Calculated properties

YHfIr2 (P4/mmm), Nb substituting for Hf, 1 in 8
functional: vdW-DF
DOS within ~0.4 eV of EF: 0.693 states/eV per atom

Sn2ZnFeO6 (R3), Co on the Fe site (Co_Fe), 1/4 substitution
functional: r²SCAN+rVV10
remark: doubtful: the cells may differ in a second way, such as a distortion that only some of them made, so their differences needn't come from the stated change
DOS within ~0.4 eV of EF: 0.121 states/eV per atom
spin polarisation of the electronic states near the Fermi level: -90.48 %
net magnetic moment of the simulation cell (spin only): 15.22 μB
largest local magnetic moment (spin contribution): 3.556 μB

Ag3AuMg (Cmcm), (110) surface plane, 7.9-Å-thick slab
functional: HSE06
calculated band-gap energy: 0.0 eV

AlIn2Te4 (I-42m), neutral Al self-interstitial (Al_i), 28-atom simulation cell, with respect to the elemental phases
functional: optB86b-vdW
remark: doubtful: it includes the strain energy of another functional's geometry
energy of formation: 1.0 eV